First-principles data

Compound, Space group, System, Functional, Remark, Result, observed
Ru2TaSn, I4/mmm, "(112) surface, slab: large", RPBE, -, adsorption energy of atomic carbon at the GGA-RPBE level 2.28 eV; adsorption energy of atomic oxygen at the GGA-RPBE level -0.71 eV; difference in energy of adsorption (C minus O) at the GGA-RPBE level 2.98 eV, -
Zr8O2N7, P-3m1, -, DFT-r2SCAN, -, mass density 6.92 g/cm^3; ΔE vs. competing phases 76 meV atom⁻¹; crystal binding energy relative to isolated atoms 7.18 eV per atom; total density of states (TDOS) at EF 0.32 per eV per atom, -
SrLaAlVO6, I-4, -, DFT-HSE06, -, volume per atom 11.1 Å3/atom, -
ScMn6Ge6, #191, -, DFT-r2SCAN, -, mass density 7.32 g/cm^3; ΔE vs. competing phases 3 meV atom⁻¹; crystal binding energy relative to isolated atoms 3.88 eV per atom; total density of states (TDOS) at EF 0.23 per eV per atom, -
(20-23)-oriented Zr2Mo3C5 surface, #194, -, DFT-r2SCAN, -, surface formation energy 2.70 J/m², -
K2HgO2, I4/mmm, -, DFT-r2SCAN, -, modulus of elasticity in shear 16 GPa; Young's modulus E 41 GPa, -
Lu5Si4, #14, -, DFT-r2SCAN, -, net magnetic moment μ 0.03 μB per atom, -
Sc2ZrGe3, #63, -, DFT-r2SCAN, -, mass density 5.83 g/cm^3; ΔE vs. competing phases 0 meV atom⁻¹; crystal binding energy relative to isolated atoms 5.12 eV per atom; total density of states (TDOS) at EF 0.35 per eV per atom, -
Zn9Ge8Ta2O30, #146, -, DFT-r2SCAN, -, bulk modulus 200 GPa, -
BaSn(BO3)2, R-3, -, DFT-r2SCAN, -, bulk modulus 108 GPa, -
Dy2Mo3O12, #113, -, DFT-r2SCAN, 4f moments left out, net magnetic moment μ 0.00 μB per atom, -
In4GaAs5, I-4, -, r2SCAN+rVV10, -, bulk modulus 63 GPa, -
YVO3, Pnma, (010) surface, DFT-r2SCAN, -, surface formation energy 1.50 J/m², -
Hf11WN16, #81, -, DFT-HSE06, -, net magnetic moment μ 0.00 μB per atom, -
AgAuF4, #36, -, r2SCAN+rVV10, -, enthalpy of formation -1.25 eV per atom, -
W6Al4Ge3Si4, #139, -, DFT-r2SCAN, -, bulk modulus 199 GPa, -
Cu2NiSi, #119, -, DFT-r2SCAN, -, ΔE vs. competing phases 70 meV atom⁻¹; total density of states (TDOS) at EF 0.39 per eV per atom, -
ScFeP, #62, compare: mixture, PBEsol against the same mixture relaxed again, -, ΔE vs. competing-phase mixture (PBEsol) -124 meV atom⁻¹, -
(10-1)-oriented PbLa3Sb4Se4S8 surface, #1, -, r2SCAN+rVV10, -, surface formation energy 0.42 J/m², -
Pt6SnBi, Cmcm, -, DFT-r2SCAN, -, area-weighted mean surface energy from the Wulff construction 0.91 J/m²; Wulff area ratio A_{hkl}/A_total for the dominant form 42 %; equilibrium morphology flatness 2.07; elongation of the crystal's equilibrium form 1.06; sphericity of the Wulff shape 0.85; formation energy E_f of 5 nm NPs -0.058 eV per atom, -
MgBeSi2P4, I-4, -, LAK, -, net magnetic moment μ 0.00 μB per atom, -
La5Ge3, #193, face: (0 0 1), "a learned potential, on slabs that it relaxed and DFT didn't", -, "mean surface energy γ of the equilibrium morphology (slabs relaxed by ML force field, not by DFT) 1.07 J/m²; surface area share of the dominant form in the equilibrium morphology (slabs relaxed by ML potential, not DFT) 23 %; flatness of the Wulff construction from slabs optimized with a machine-learned interatomic potential and not with DFT 1.2; Wulff shape elongation (MLIP-relaxed slabs, no DFT relaxation) 1; sphericity of the equilibrium crystal shape from slabs relaxed with a machine-learning potential rather than DFT 0.98; {001} contribution to the surface area of the equilibrium crystal shape (ECS), from slabs optimized with an ML potential rather than DFT 2 %", -
Ca2Fe2O5, #166, -, r2SCAN+U, -, modulus of elasticity in shear 57 GPa; Young's modulus E 150 GPa, -
Nb2O5, #119, -, DFT-HSE06, -, theoretical bandgap 0.94 eV, Nb2O5 (phase not stated): band gap 3.4 eV (n-type)